First-principles data

compound & case & functional & remark & XPS chemical shift ΔEb of the In 3d level relative to its mean in the defect-free film [eV] \\
\hline
low-density a-InGaZnO4 (ρ = 5.24 g/cm³) & In atom (with a share of the trapped electrons; neighbours O at 2.09, 2.18, 2.19 and 2.19 Å; nearest metal In at 2.86 Å; 2.59 Å from the defect) at interstitial H (charge -1; as a hydroxyl; nearest metals In at 2.6 Å, Zn at 2.6 Å, Ga at 3.0 Å, Ga at 3.0 Å and Ga at 3.1 Å) & LAK ΔSCF on r2SCAN geometries & not checked against measurements; a learned potential made the glass; metals trap two of the electrons, and in HSE06 such forms are almost never as stable as charge +1; without the cell's charged background, about 0.2 eV higher per unit of positive charge & -0.40 \\